Calculated properties

Formula, Symmetry, Theory, Real part of the relative permittivity at 633 nm, Imaginary permittivity ε″ at 633 nm
BiPd2Se3, P-3m1, r2SCAN, -5.7, 20